Calculated properties

α-Bi2SeO5 | sX-LDA | calculated band-gap energy 3.81 eV
SrAuTeF [P4/nmm] | mBEEF | calculated direct band gap 1.020 eV
SmScSi [I4/mmm, no. 139] | DFT-r2SCAN | magnetization M 2.05 μB per atom
Mo3Rh4Ni [Cmm2, no. 35] | DFT-r2SCAN | electronic density of states near the Fermi level (within about 0.2 eV) 0.942 states/eV per atom